Calculated properties

## Ta-W-Co-Ni compound TaWCo3Ni3 (Amm2, no. 38)
DFT-HSE06 results
bulk modulus: 281 GPa

## Hf-Cr-Zn compound HfCr4Zn3 (P4/mmm, no. 123), fixed HfCr4Al3 cell
PET-OMat-S (machine-learned potential) results
bulk modulus: 113 GPa

## MnAg3 (P4/mmm)
PET-OMat-S (machine-learned potential) results
bulk modulus: 87 GPa

## VCu6In (P4/mmm), on the lattice of VPd6In
DFT-r2SCAN results
bulk modulus: 57 GPa